Computed values

Formula, Space group, Case, Method, Remark, a_iso(²⁷Al) [MHz], ²⁷Al anisotropic hyperfine constant b (A∥ = a + 2b) [MHz]
wurtzite AlN, -, "complex of N-site C and N-site C (C(N)–C(N)), charge -1, spin 1/2, about Cs symmetry, nucleus: Al with 1 C at 1.91 Å and 3 N at 1.91 to 1.93 Å, 1.91 Å from the atom with the most spin", DD-PBE0 on HSE06 geometries, the isotropic part lacks core polarization, 10.1, 1.97
alpha-Al2O3, "R-3c, rhombohedral", "Al-site Pb (Pb(Al)), charge 0, spin 1/2, about C3 symmetry, nucleus: Al with 6 O at 1.83 to 2.01 Å, 3.37 Å from the atom with the most spin, mean of 3 alike", HSE06, the isotropic part lacks core polarization, -3.58, 0.43